Simulation summary

Calculations on CaAsO2Cl in P21/m with r2SCAN yield an electron DOS effective mass of 2.3 m0, an effective density of states in the conduction band at 300 K of 8.8e+19 cm⁻³, a spacing of the two lowest CBs of 0.66 eV, a hole mass of 1.7 m0, a density-of-states mass m_d* for holes of 2.7 m0 and a valence-band effective DOS at 300 K of 1.1e+20 cm⁻³.

With r2SCAN, we obtain for the W-Pt compound WPt in Amm2 an optical reflectivity R at 450 nm of 58 %, an optical reflectivity R at 550 nm of 59 %, an optical reflectivity R at 633 nm of 58 % and an optical reflectivity R at 650 nm of 58 %.

With r2SCAN+rVV10, we obtain for the Ba-Sr-Pt compound BaSrPt in P3m1 a Sr quadrupolar coupling magnitude of 6.87 MHz and a Sr NQR frequency ν_NQR (highest line) of 1.14 MHz.

Calculations on BaIrF6 (barium iridium fluoride) in R-3m with r2SCAN yield an effective electron mass in the c direction of 26 m0.

Calculations on the Cr-Fe-Ni compound CrFe2Ni6 in Fmmm with r2SCAN yield a site-projected magnetic moment of Cr of -2.69 μ_B and a site-projected magnetic moment of Fe of 2.94 μ_B.

With r2SCAN, we obtain for FrRhF4 in C2/c an electron DOS effective mass of 5.1 m0, an effective density of states in the conduction band at 300 K of 2.9e+20 cm⁻³, a spacing of the two lowest CBs of 0.98 eV, a hole mass of 5.2 m0, a density-of-states mass m_d* for holes of 9.2 m0 and a valence-band effective DOS at 300 K of 7e+20 cm⁻³.

Calculations on Ba2CuReO6 (barium copper rhenium oxide) in R-3m with r2SCAN yield a Bader partial charge averaged over Ba sites of 1.63 e, a Bader partial charge averaged over Cu sites of 0.93 e, a Bader partial charge averaged over Re sites of 2.99 e and a Bader partial charge averaged over O sites of -1.19 e.

With r2SCAN, we obtain for the La-Zn-Ga-Sn compound La2Zn3Ga4Sn in P-4m2 a number of 5p electrons per tin atom in filled states of 2.7 and a Sn 5p-band center vs. E_F (occupied states) of -4.14 eV.

With r2SCAN, we obtain for Ta2MoGa in P4/mmm an average atomic basin volume of tantalum from Bader analysis of 16.0 Å³, an average atomic basin volume of molybdenum from Bader analysis of 17.7 Å³ and an average atomic basin volume of gallium from Bader analysis of 16.4 Å³.

With r2SCAN, we obtain for YPdAuSi2 in I-4m2 a heat of formation of -0.81 eV/atom.

Calculations on YSi3N5 in P212121 with r2SCAN yield a shear modulus G of 104 GPa, a tensile modulus of 258 GPa, a ν of 0.25, a ρ of 3.97 g/cm^3, a modulus of hydrostatic compression of 167 GPa and a universal anisotropy of 0.11.

With r2SCAN, we obtain for the Y-Au compound Y5Au in C2/m a theoretical energy gap including spin-orbit interaction of 0.00 eV.

With r2SCAN+rVV10, we obtain for Ca4O3(OH)2 in P-3m1 a Bader partial charge averaged over Ca sites of 1.54 e, a Bader partial charge averaged over O sites of -1.46 e and a Bader partial charge averaged over H sites of 0.57 e.

With r2SCAN, we obtain for the Sr-Ag-Ga compound Sr3Ag7Ga2 in R-3m a plasma frequency ω_p of 3.52 eV, an RMS Fermi velocity of 4.38 ×10⁵ m/s, a product of resistivity and mean free path of 20.6 ×10⁻¹⁶ Ω m², a ħω_p,min of 3.48 eV, a plasma frequency along the direction where it is highest of 3.59 eV and a best-axis ρλ of 20.3 ×10⁻¹⁶ Ω m².

Calculations on the Cu-In-Al compound Cu6InAl6 in Immm with r2SCAN yield a Bader partial charge averaged over Cu sites of -1.04 e, a Bader partial charge averaged over In sites of 0.19 e and a Bader partial charge averaged over Al sites of 1.01 e.

With r2SCAN+rVV10, we obtain for BaAl2Te2Se2 in Cccm a pressure derivative of the band gap of -11.2 meV/GPa, a theoretical volume deformation potential of the band gap a_V of 0.30 eV, a theoretical direct band gap deformation potential ∂E_g,dir/∂ln V of -0.27 eV and a modulus of hydrostatic compression of 27.1 GPa.